DFT results

[LAK on r2SCAN geometries] amorphous phase of In-Ga-Zn-O with 10:1:1 cation stoichiometry, H atom (neighbours Ga at 1.55 Å (which has 3 O); nearest O at 2.75 and 2.77 Å) at an O vacancy holding one H (charge -1; as H on metal; the missing O was bonded to 2 In and 1 Ga; nearest metals In at 1.6 Å, In at 2.1 Å, Ga at 2.4 Å, Zn at 3.6 Å and In at 3.9 Å) (remark: such values missed their lab check, which had only other elements; a learned potential made the glass; it may ionize in a larger cell; metals trap two of the electrons, and in HSE06 such forms are almost never as stable as charge +1): ²H QCC (C_Q) = 0.080 MHz, electric field gradient asymmetry parameter = 0.01
[HSE06 on r2SCAN geometries] a-GaZnO (Ga:Zn = 1:1), H atom (neighbours Ga at 1.60 Å (which has 3 O), Zn at 1.73 Å (3 O); nearest O at 2.68 and 2.75 Å) at an O vacancy holding one H (charge +1; as H on metal; the missing O was bonded to 2 Ga and 1 Zn; nearest metals Ga at 1.6 Å, Ga at 2.0 Å, Zn at 2.5 Å, Zn at 3.1 Å and Zn at 3.3 Å) (remark: such values missed their lab check, which had only other elements; a learned potential made the glass): ²H QCC (C_Q) = 0.080 MHz, electric field gradient asymmetry parameter = 0.34